First-principles data

HfCuIn (P63mc)
functional: SevenNet-l3i5 (machine-learned potential)
remark: doubtful: it relaxed to a cell whose proportions differ from the given one's by over 8%
cell volume per atom: 19 Å^3/atom

Au3NbS3Te (#160)
functional: PET-OMat-S+D3(BJ) (machine-learned potential)
ΔHf: -0.3 eV per atom

Al2SeSTe (Cc), on the lattice of Ga2SeSTe
functional: DFT (PBEsol)
frequency of the lowest Γ-point optical mode (negative values denote imaginary frequencies): 48.34 cm^-1

HfMoSn2S8 (#12), under biaxial strain of -0.75% in the (010) plane
functional: DFT (PBEsol)
remark: without LO-TO splitting
highest Γ-point phonon frequency: 338 cm^-1